| Crystal | Symmetry | Case | Method | Mn–O interatomic distance (most energetically favourable geometry identified) [Å] |
|---|---|---|---|---|
| Rh | Fm-3m | pair of substitutional manganese (replacing rhodium) and interstitial oxygen atoms, periodic simulation cell of 108 sites | r2SCAN | 1.81 |